Gd on the Ca site (Gd_Ca) in strontium calcium bismuth nitride (SrCa₂BiN) (space group P4/mmm) (optimal growth conditions for forming the defect) was studied in r2SCAN+rVV10 with HSE06 band edges (remark: further charges may be stable), where its E_form (E_F at midgap) equals 0.51 eV.
Within r2SCAN with HSE06 band edges, Ti on the Nb site (Ti_Nb) in monoclinic fergusonite lutetium niobate (optimal growth conditions for forming the defect) is found to have an E_form (E_F at midgap) of -0.01 eV.
A Nb-on-Bi antisite (Nb_Bi) in bismuth niobium oxide (Bi₇Nb₃O₁₈) (space group P1) (Wyck. 1a, frac. coords. 0.62 0.8 0.62, most defect-favoring growth limit) was studied in r2SCAN with HSE06 band edges (remark: further charges may be stable), where its E_form (E_F at midgap) equals 0.14 eV.
N on O's site in Li5TaO5 (space group C2/m) (site 2d at 0 0.5 0.5, in the growth that favours it most) was studied in r2SCAN with HSE06 band edges, where its E_form (E_F at midgap) equals 1.05 eV.
Within r2SCAN with HSE06 band edges, vanadium on the Nb site in double perovskite DyNbO₆Sr₂ (optimal growth conditions for forming the defect) (remark: further charges may be stable) is found to have an E_form (E_F at midgap) of 1.30 eV.
Within r2SCAN with HSE06 band edges, Pb on the Bi site (Pb_Bi) in zircon-type bismuth vanadate (optimal growth conditions for forming the defect) is found to have an E_form (E_F at midgap) of 0.46 eV.
Within r2SCAN with HSE06 band edges, vanadium on the Mo site in BaMoO₆Se (space group P2₁/c) (optimal growth conditions for forming the defect) is found to have an E_form (E_F at midgap) of 0.85 eV.
F on the O site (F_O) in Ruddlesden–Popper Ba₃O₇Sn₂ (4e position (0, 0, 0.31), grown under conditions most conducive to this defect) was studied in r2SCAN with HSE06 band edges (remark: further charges may be stable), where its E_form (E_F at midgap) equals -0.61 eV.
Within r2SCAN with HSE06 band edges, Nb on the Ti site (Nb_Ti) in ordered PbZr₀.₈Ti₀.₂O₃ (space group Cm) (optimal growth conditions for forming the defect) (remark: further charges may be stable) is found to have an E_form (E_F at midgap) of -0.37 eV.
K on the Ba site (K_Ba) in barium strontium tungsten oxide (Ba₂SrWO₆) (space group R-3) (optimal growth conditions for forming the defect) was studied in r2SCAN with HSE06 band edges, where its E_form (E_F at midgap) equals 0.01 eV.
Within r2SCAN with HSE06 band edges, Nb on the W site (Nb_W) in thulium actinium tungsten oxide (TmAcWO₆) (space group P312) (optimal growth conditions for forming the defect) is found to have an E_form (E_F at midgap) of 0.36 eV.
O on the F site (O_F) in barium lanthanum fluoride (Ba₄La₃F₁₇) (space group P1) (Wyck. 1a, frac. coords. 0.06 0.29 0.96, most defect-favoring growth limit) was studied in r2SCAN with HSE06 band edges, where its E_form (E_F at midgap) equals 0.65 eV.
A La-on-Ta antisite (La_Ta) in monoclinic lanthanum tantalate (space group P2₁/c) (optimal growth conditions for forming the defect) was studied in r2SCAN with HSE06 band edges (remark: further charges may be stable), where its E_form (E_F at midgap) equals 1.61 eV.
Within r2SCAN with HSE06 band edges, Pb on the Bi site (Pb_Bi) in BiCu₂LaO₂S₂ (space group P4mm) (optimal growth conditions for forming the defect) is found to have an E_form (E_F at midgap) of 0.39 eV.
F on the O site (F_O) in BaO₈TeV₂ (space group P2₁/c) (4e position (0.37, 0.54, 0.95), grown under conditions most conducive to this defect) was studied in r2SCAN with HSE06 band edges (remark: further charges may be stable), where its E_form (E_F at midgap) equals 0.53 eV.
O on the N site (O_N) in strontium molybdenum nitride (Sr₅Mo₂N₇) (space group P-1) (2i site at (0.47, 0.35, 0.42), under the growth conditions most favorable for the defect) was studied in r2SCAN with HSE06 band edges (remark: further charges may be stable), where its E_form (E_F at midgap) equals 0.69 eV.
La on the Ba site (La_Ba) in barium digermanate (BaGe₂O₅) (space group Cmce) (optimal growth conditions for forming the defect) was studied in r2SCAN with HSE06 band edges, where its E_form (E_F at midgap) equals -0.29 eV.
Cl on O's site in Ba3In2O6 (space group I4/mmm) (site 4e at 0 0 0.3, in the growth that favours it most) was studied in r2SCAN with HSE06 band edges (remark: further charges may be stable), where its E_form (E_F at midgap) equals 0.50 eV.
Pb on the Bi site (Pb_Bi) in B₂BiLuO₆ (space group R-3) (optimal growth conditions for forming the defect) was studied in r2SCAN with HSE06 band edges, where its E_form (E_F at midgap) equals -0.36 eV.
Within r2SCAN with HSE06 band edges, Cl on the O site (Cl_O) in barium strontium oxide (Ba₅SrO₆) (space group C2/m) (Wyckoff site 8j, x = 0.24, y = 0.34, z = 0.74, optimal growth conditions for forming the defect) (remark: further charges may be stable) is found to have an E_form (E_F at midgap) of -0.60 eV.
Pb on the Bi site (Pb_Bi) in AsBiCa₂O₆ (space group Cmc2₁) (optimal growth conditions for forming the defect) was studied in r2SCAN with HSE06 band edges, where its E_form (E_F at midgap) equals -0.04 eV.
Interstitial B in calcite-type InBO3 (space group R-3c) (in the growth that favours it most) was studied in r2SCAN with HSE06 band edges (remark: further charges may be stable), where its E_form (E_F at midgap) equals 2.55 eV.
Within r2SCAN+rVV10 with HSE06 band edges, a Te-on-Mo antisite (Te_Mo) in 2H-molybdenum ditelluride (optimal growth conditions for forming the defect) is found to have an E_form (E_F at midgap) of 2.95 eV.
Within r2SCAN with HSE06 band edges, Eu on the Pb site (Eu_Pb) in lead zirconium titanium oxide (Pb₃ZrTi₂O₉) (space group Pmm2) (Wyck. 1a, frac. coords. 0 0 0, most defect-favoring growth limit) is found to have an E_form (E_F at midgap) of 0.21 eV.
W on the As site (W_As) in rooseveltite (bismuth arsenate) (optimal growth conditions for forming the defect) was studied in r2SCAN with HSE06 band edges, where its E_form (E_F at midgap) equals 0.29 eV.
Nb on the Ti site (Nb_Ti) in strontium titanium nitride (Sr₅Ti₂N₆) (space group C2/c) (optimal growth conditions for forming the defect) was studied in r2SCAN with HSE06 band edges (remark: further charges may be stable), where its E_form (E_F at midgap) equals 0.39 eV.
Within r2SCAN with HSE06 band edges, interstitial Sm (Smᵢ) in samarium oxyfluoride (SmOF) (space group R-3m) (optimal growth conditions for forming the defect) is found to have an E_form (E_F at midgap) of 1.20 eV.
Within r2SCAN with HSE06 band edges, a Zr-on-Hf antisite (Zr_Hf) in ordered Hf₀.₂₅Zr₀.₇₅O₂ (space group P1) (optimal growth conditions for forming the defect) (remark: further charges may be stable) is found to have an E_form (E_F at midgap) of -0.01 eV.
Within r2SCAN with HSE06 band edges, Al on the Ti site (Al_Ti) in barium titanate (BaTiO₃) (space group Amm2) (optimal growth conditions for forming the defect) (remark: further charges may be stable; By its imaginary polar vibration the perfect crystal would distort at 0 K, and these numbers are for the undistorted form) is found to have an E_form (E_F at midgap) of 0.55 eV.
Within r2SCAN with HSE06 band edges, a Mg-on-Ge antisite (Mg_Ge) in GeMg₆O₈ (space group Fm-3m) (optimal growth conditions for forming the defect) (remark: further charges may be stable) is found to have an E_form (E_F at midgap) of 1.82 eV.
Interstitial Ti in Ba3Ti2O7 (space group Fmm2) (in the growth that favours it most) was studied in r2SCAN with HSE06 band edges (remark: further charges may be stable), where its E_form (E_F at midgap) equals -2.56 eV.
A Mg interstitial (Mgᵢ) in o-hafnium oxide (space group Pca2₁) (optimal growth conditions for forming the defect) was studied in r2SCAN with HSE06 band edges (remark: further charges may be stable), where its E_form (E_F at midgap) equals 1.38 eV.